Simulation summary

Crystal	System	Method	Remark	Result
aqueous-phase hydrolysis of the Si-C linkage by H$_{3}$O⁺ in the SiF$_{3}$-CH$_{3}$ cluster representing a low-κ organosilicate dielectric	1 further explicit water, etchant at 1 mol/L, an alternative to the lowest path found, direct path with no adduct	r2SCAN-D4/SMD//B3LYP-D4	this method missed its lab check; a structure keeps a stray imaginary mode; with so few waters the separated reactants lie too high, so the etchant seems too reactive	Gibbs energy of activation at 25 °C taken as the largest increase from the reactants or any preceding minimum 192.4 kJ mol⁻¹
Si–Ge bond oxidation by peracetic acid in water (SiH(GeH$_{3}$)F–GeH$_{3}$ cluster model of SiGe)	1 M etchant, +3 explicit H2O, multi-step oxidation	PBE0-D3(BJ)/SMD//B3LYP-D4	this method missed its lab check; ωB97M-V's barriers for Ge and SiGe are far above those from measured etch rates	Gibbs energy of activation at 25 °C taken as the largest increase from the reactants or any preceding minimum 63.4 kJ mol⁻¹; log₁₀(k$_{TST}$/s⁻¹) per bond (25 °C, [etchant] = 1 M) 1.7
breaking of the Ga-P bond in a cluster model of GaP, Ga(OH)$_{2}$(H$_{2}$O)-PH$_{2}$, on reaction with OH⁻ in the aqueous phase	3 further explicit waters, etchant at 1 mol/L, an alternative to the lowest path found, hydrolysis	DLPNO-CCSD(T)/CBS//B3LYP-D4 plus ωB97M-V/SMD solvation	this method missed its lab check; the metal has fewer neighbors than in many solids, so may react far more easily than its film; the metal may hold too few waters; ωB97M-V's barriers on metals are below measured ones	Gibbs energy of activation at 25 °C taken as the largest increase from the reactants or any preceding minimum 109.0 kJ mol⁻¹
the aqueous cleavage of the Si-O bond of Si(C2H5)(OH)2-OSiH3 (a cluster model of a low-k film or a silane's monolayer) by H3PO4	3 further explicit waters, etchant at 1 mol/L, an alternative to the lowest path found, associative path	PBE0-D3(BJ)/SMD//B3LYP-D4	this method missed its lab check	Gibbs energy of activation at 25 °C taken as the largest increase from the reactants or any preceding minimum 79.3 kJ mol⁻¹
the aqueous cleavage of the Si-N bond of Si(NH2)3-NH2 (a cluster model of silicon nitride) by H3PO4	3 further explicit waters, etchant at 1 mol/L, an alternative to the lowest path found, associative path	LC-ωPBE-D3(BJ)/SMD//B3LYP-D4	this method missed its lab check; ωB97M-V's Si-N barriers are far below those from measured etch rates	Gibbs energy of activation at 25 °C taken as the largest increase from the reactants or any preceding minimum 49.3 kJ mol⁻¹
F⁻-induced Ge–Si bond scission in the SiGe model cluster Ge(SiH$_{3}$)(OH)$_{2}$-SiH$_{3}$ in water	extra explicit waters: 2, etchant: 1 M, mechanism: associative	DLPNO-CCSD(T)/CBS//B3LYP-D4 plus ωB97M-V/SMD solvation	this method missed its lab check; ωB97M-V's barriers for Ge and SiGe are far above those from measured etch rates	Gibbs energy of activation at 25 °C taken as the largest increase from the reactants or any preceding minimum 115.0 kJ mol⁻¹; log₁₀(k$_{TST}$/s⁻¹) per bond (25 °C, [etchant] = 1 M) -7.4
breaking of the Si-O bond in a cluster model of SiO$_{2}$, SiF$_{3}$-OSiH$_{3}$, on reaction with HF$_{2}$⁻ in the aqueous phase	3 additional explicit waters, etchant concentration 1 mol/L, associative mechanism, alternative to the lowest-energy path located	PBE0-D3(BJ)/SMD//B3LYP-D4	this method missed its lab check; rough, as a constrained structure stands in for a saddle	Gibbs energy of activation at 25 °C taken as the largest increase from the reactants or any preceding minimum 33.3 kJ mol⁻¹
aqueous-phase silicon–oxygen bond scission by HF with H$_{3}$O⁺ participation in silicon oxynitride modeled as the Si(OSiH$_{3}$)$_{2}$(NH$_{2}$)-OSiH$_{3}$ cluster	explicit solvation by 3 extra waters, 1 molar etchant in preassociated form, associative channel, distinct from the lowest channel identified	LC-ωPBE-D3(BJ)/SMD//B3LYP-D4	this method missed its lab check	Gibbs energy of activation at 25 °C taken as the largest increase from the reactants or any preceding minimum 49.1 kJ mol⁻¹
aqueous-phase reaction of H2O with Ge(GeH$_{3}$)$_{2}$(OH)-GeH$_{3}$ (Ge cluster model) that breaks the Ge-Ge bond	microsolvated by 3 additional waters, in pure water, direct adduct-free channel	ωB97M-V/SMD//B3LYP-D4	this method missed its lab check; rough, as its top isn't a saddle; ωB97M-V's barriers for Ge and SiGe are far above those from measured etch rates	Gibbs energy of activation at 25 °C taken as the largest increase from the reactants or any preceding minimum 142.4 kJ mol⁻¹; log10 of the per-bond transition state theory rate in s⁻¹ at 25 °C in pure H2O -12.2
aqueous cleavage of the Si-O bond of Si(OH)2(O⁻)-OSiH3 (a cluster model of SiO2 in an alkali) by acid hydrolysis with H3O⁺	extra explicit waters: 3, etchant: 1 M, mechanism: associative	r2SCAN-D4/SMD//B3LYP-D4	this method missed its lab check	Gibbs energy of activation at 25 °C taken as the largest increase from the reactants or any preceding minimum 66.6 kJ mol⁻¹; log₁₀(k$_{TST}$/s⁻¹) per bond (25 °C, [etchant] = 1 M) 1.1
aqueous SiF$_{3}$-H + F⁻ reaction (Si–H scission)	3 additional explicit waters, etchant concentration 1 mol/L, associative mechanism, alternative to the lowest-energy path located	r2SCAN-D4/SMD//B3LYP-D4	this method missed its lab check; rough, as a constrained structure stands in for a saddle	Gibbs energy of activation at 25 °C taken as the largest increase from the reactants or any preceding minimum 67.7 kJ mol⁻¹
Si-Cl bond cleavage in Si(SiH$_{3}$)$_{3}$-Cl (cluster model of halogen-etched Si) by aqueous HF$_{2}$⁻	direct reaction in 1 M etchant without forming an adduct, 3 extra explicit solvent waters	r2SCAN-D4/SMD//B3LYP-D4	this method missed its lab check; rough, as its top isn't a saddle	effective activation Gibbs energy at 25 °C (maximum rise above the lowest preceding minimum, reactants and off-path minima included) 67.8 kJ mol⁻¹; log₁₀(k$_{TST}$/s⁻¹) per bond (25 °C, [etchant] = 1 M) 0.9
hydrolysis of the Ge–Si bond in the SiGe cluster model GeH(SiH$_{3}$)F-SiH$_{3}$ by H2O in aqueous solution	associative pathway in pure water, 3 extra explicit H2O	LC-ωPBE-D3(BJ)/SMD//B3LYP-D4	this method missed its lab check; ωB97M-V's barriers for Ge and SiGe are far above those from measured etch rates	Gibbs energy of activation at 25 °C taken as the largest increase from the reactants or any preceding minimum 169.7 kJ mol⁻¹; log10 of the per-bond transition state theory rate in s⁻¹ at 25 °C in pure H2O -16.9
H$_{3}$PO$_{4}$-facilitated water attack on cluster-modeled SiO$_{2}$ (Si(OH)$_{3}$-OSiF$_{3}$) with Si-O bond rupture in an aqueous medium	extra explicit waters: 3, etchant: 1 M, mechanism: associative	ωB97M-V/C-PCM//B3LYP-D4	this method missed its lab check	Gibbs energy of activation at 25 °C taken as the largest increase from the reactants or any preceding minimum 86.4 kJ mol⁻¹; log₁₀(k$_{TST}$/s⁻¹) per bond (25 °C, [etchant] = 1 M) -2.3
aqueous cleavage of the Si-O bond of Si(CH3)-O at a corner of the cage Si4O6, whose other corners bear H (a cluster model of a low-k organosilicate) by F⁻	extra explicit waters: 3, etchant: 1 M, mechanism: associative	PBE0-D3(BJ)/SMD//B3LYP-D4	this method missed its lab check	Gibbs energy of activation at 25 °C taken as the largest increase from the reactants or any preceding minimum 49.1 kJ mol⁻¹; log₁₀(k$_{TST}$/s⁻¹) per bond (25 °C, [etchant] = 1 M) 4.2
aqueous oxidation of the Si-H bond of Si-H on the dimer of a nine-atom cage cut from Si(100) and capped with H (a cluster model of silicon) by H2O2	3 additional H2O treated explicitly, etchant at 1 mol dm⁻³, oxidation in one elementary step as an alternative to the lowest route found	LC-ωPBE-D3(BJ)/SMD//B3LYP-D4	this method missed its lab check	Gibbs energy of activation at 25 °C taken as the largest increase from the reactants or any preceding minimum 199.5 kJ mol⁻¹
aqueous reaction Si(OSiH$_{3}$)$_{2}$(CH$_{3}$)-OSiH$_{3}$ + H2O (Si–O cleavage, low-k organosilicate cluster model)	associative pathway in pure water, 3 extra explicit H2O	r2SCAN-D4/SMD//B3LYP-D4	this method missed its lab check	Gibbs energy of activation at 25 °C taken as the largest increase from the reactants or any preceding minimum 98.5 kJ mol⁻¹; log10 of the per-bond transition state theory rate in s⁻¹ at 25 °C in pure H2O -4.5
wet-etch step in which H$_{3}$PO$_{4}$ in water breaks the Si-N bond of the SiCN cluster model Si(NH$_{2}$)$_{3}$-NHSi(CH$_{3}$)$_{3}$	extra explicit waters: 3, etchant: 1 M, mechanism: associative	r2SCAN-D4/SMD//B3LYP-D4	this method missed its lab check; probably overstates the barrier, as another protonated group would leave first; ωB97M-V's Si-N barriers are far below those from measured etch rates	Gibbs energy of activation at 25 °C taken as the largest increase from the reactants or any preceding minimum 46.2 kJ mol⁻¹; log₁₀(k$_{TST}$/s⁻¹) per bond (25 °C, [etchant] = 1 M) 4.7
aqueous cleavage of the Si-O bond of Si(OH)-O at a bridgehead of the cage Si(OSiH2O)3SiH (a cluster model of SiO2) by HF	extra explicit waters: 3, etchant: 1 M, mechanism: associative	LC-ωPBE-D3(BJ)/SMD//B3LYP-D4	this method missed its lab check	Gibbs energy of activation at 25 °C taken as the largest increase from the reactants or any preceding minimum 58.8 kJ mol⁻¹; log₁₀(k$_{TST}$/s⁻¹) per bond (25 °C, [etchant] = 1 M) 2.5
reaction Si(OH)$_{3}$-OSi(OH)$_{3}$ + HF + HCl (aq, Si-O cleavage, SiO$_{2}$ cluster model)	explicit solvation by 3 extra waters, 1 molar etchant in preassociated form, associative channel, distinct from the lowest channel identified	ωB97M-V/SMD//B3LYP-D4	this method missed its lab check	Gibbs energy of activation at 25 °C taken as the largest increase from the reactants or any preceding minimum 55.2 kJ mol⁻¹
Si–Si bond cleavage in the silicon cluster model SiH(SiH$_{3}$)$_{2}$-SiH$_{3}$ by OH⁻ in the presence of N(CH$_{3}$)$_{4}$⁺ in aqueous solution	3 extra explicit H2O, [preassociated etchant] = 1 M, associative mechanism	r2SCAN-D4/SMD//B3LYP-D4	this method missed its lab check	Gibbs energy of activation at 25 °C taken as the largest increase from the reactants or any preceding minimum 61.6 kJ mol⁻¹; log10 of the Eyring rate constant per bond (s⁻¹) at 25 °C and 1 M preassociated etchant 2.0
the aqueous cleavage of the Si-N bond of Si(OH)3-NHSiH3 (a cluster model of silicon nitride) by HF with H3PO4	3 further explicit waters, etchant at 1 mol/L, its parts already together, associative path	PBE0-D3(BJ)/SMD//B3LYP-D4	this method missed its lab check; ωB97M-V's Si-N barriers are far below those from measured etch rates	Gibbs energy of activation at 25 °C taken as the largest increase from the reactants or any preceding minimum 43.1 kJ mol⁻¹; log10 of the Eyring rate constant per bond (s⁻¹) at 25 °C and 1 M preassociated etchant 5.2
splitting of Ga(OH)F(H$_{2}$O)-OGa(OH)$_{2}$(H$_{2}$O) (Ga$_{2}$O$_{3}$ model cluster) at the Ga–O bond by H$_{2}$O$_{2}$ (its O–O bond remaining unbroken) under aqueous conditions	with 3 extra explicit water molecules and 1 M etchant, route where the new group first attaches to the metal	ωB97M-V/C-PCM//B3LYP-D4	this method missed its lab check; the metal has fewer neighbors than in many solids, so may react far more easily than its film; the metal may hold too few waters; ωB97M-V's barriers on metals are below measured ones; forms with a further bridge, which can be much lower, were left out	Gibbs energy of activation at 25 °C taken as the largest increase from the reactants or any preceding minimum 40.5 kJ mol⁻¹; log₁₀(k$_{TST}$/s⁻¹) per bond (25 °C, [etchant] = 1 M) 5.7
Ge–O bond cleavage in Ge(GeH$_{3}$)$_{3}$–OH (germanium cluster model) by H$_{3}$PO$_{4}$ in aqueous solution	extra explicit waters: 3, etchant: 1 M, mechanism: direct (no adduct), path: alternative to the lowest found	ωB97M-V/C-PCM//B3LYP-D4	this method missed its lab check; rough, as a constrained structure stands in for a saddle	Gibbs energy of activation at 25 °C taken as the largest increase from the reactants or any preceding minimum 96.6 kJ mol⁻¹
attack of aqueous F⁻, accompanied by NH$_{4}$⁺, that breaks the Si–Si bond of the Si cluster model Si(OH)$_{3}$-SiH$_{3}$	3 extra explicit H2O, [preassociated etchant] = 1 M, associative mechanism	r2SCAN-D4/SMD//B3LYP-D4	this method missed its lab check	Gibbs energy of activation at 25 °C taken as the largest increase from the reactants or any preceding minimum 55.1 kJ mol⁻¹; log10 of the Eyring rate constant per bond (s⁻¹) at 25 °C and 1 M preassociated etchant 3.1
H$_{3}$PO$_{4}$-facilitated water attack on cluster-modeled SiGe (GeH$_{2}$(SiH$_{3}$)-SiH$_{3}$) with Ge-Si bond rupture in an aqueous medium	direct reaction in 1 M etchant without forming an adduct, 3 extra explicit solvent waters	ωB97M-V/C-PCM//B3LYP-D4	this method missed its lab check; ωB97M-V's barriers for Ge and SiGe are far above those from measured etch rates	Gibbs energy of activation at 25 °C taken as the largest increase from the reactants or any preceding minimum 215.8 kJ mol⁻¹; log₁₀(k$_{TST}$/s⁻¹) per bond (25 °C, [etchant] = 1 M) -25.0
F⁻-induced Zr–O bond scission in the ZrO$_{2}$ model cluster Zr(OH)$_{2}$F-OZr(OH)$_{3}$ in water	with 3 extra explicit water molecules and 1 M etchant, route where the new group first attaches to the metal	LC-ωPBE-D3(BJ)/SMD//B3LYP-D4	this method missed its lab check; the metal has fewer neighbors than in many solids, so may react far more easily than its film; the metal may hold too few waters; ωB97M-V's barriers on metals are below measured ones; forms with a further bridge, which can be much lower, were left out	Gibbs energy of activation at 25 °C taken as the largest increase from the reactants or any preceding minimum 57.5 kJ mol⁻¹; log₁₀(k$_{TST}$/s⁻¹) per bond (25 °C, [etchant] = 1 M) 2.7
the aqueous cleavage of the Ge-Ge bond of GeH2(GeH3)-GeH3 (a cluster model of germanium) by HO2⁻ (keeping its O-O bond)	3 further explicit waters, etchant at 1 mol/L, direct path with no adduct	PBE0-D3(BJ)/SMD//B3LYP-D4	this method missed its lab check; ωB97M-V's barriers for Ge and SiGe are far above those from measured etch rates	Gibbs energy of activation at 25 °C taken as the largest increase from the reactants or any preceding minimum 106.1 kJ mol⁻¹; log₁₀(k$_{TST}$/s⁻¹) per bond (25 °C, [etchant] = 1 M) -5.8
breaking of the silicon-silicon bond in Si(SiH$_{3}$)(OH)F-SiH$_{3}$ (a molecular model of silicon) by the F⁻ ion in water	3 additional explicit waters, etchant concentration 1 mol/L, associative mechanism, alternative to the lowest-energy path located	r2SCAN-D4/SMD//B3LYP-D4	this method missed its lab check	Gibbs energy of activation at 25 °C taken as the largest increase from the reactants or any preceding minimum 46.6 kJ mol⁻¹
the aqueous cleavage of the Si-N bond of Si(NH2)2F-NHSiH3 (a cluster model of silicon nitride) by HF	no further explicit waters, etchant at 1 mol/L, associative path	r2SCAN-D4/SMD//B3LYP-D4	this method missed its lab check; probably overstates the barrier, as another protonated group would leave first; ωB97M-V's Si-N barriers are far below those from measured etch rates	effective activation Gibbs energy at 25 °C (maximum rise above the lowest preceding minimum, reactants and off-path minima included) 125.7 kJ mol⁻¹; log₁₀(k$_{TST}$/s⁻¹) per bond (25 °C, [etchant] = 1 M) -9.2
the aqueous cleavage of the B-O bond of B(OH)2-OSi(OH)3 (a cluster model of borosilicate glass) by F⁻	3 further explicit waters, etchant at 1 mol/L, associative path	DLPNO-CCSD(T)/CBS//B3LYP-D4 plus ωB97M-V/SMD solvation	this method missed its lab check	Gibbs energy of activation at 25 °C taken as the largest increase from the reactants or any preceding minimum 68.4 kJ mol⁻¹; log₁₀(k$_{TST}$/s⁻¹) per bond (25 °C, [etchant] = 1 M) 0.8
aqueous-phase Si–C scission by F⁻ in the Si(OH)$_{3}$-CH(SiH$_{3}$)$_{2}$ cluster model of SiC or SiCO	extra explicit waters: 3, etchant: 1 M, mechanism: associative	ωB97M-V/C-PCM//B3LYP-D4	this method missed its lab check	Gibbs energy of activation at 25 °C taken as the largest increase from the reactants or any preceding minimum 96.4 kJ mol⁻¹; log₁₀(k$_{TST}$/s⁻¹) per bond (25 °C, [etchant] = 1 M) -4.1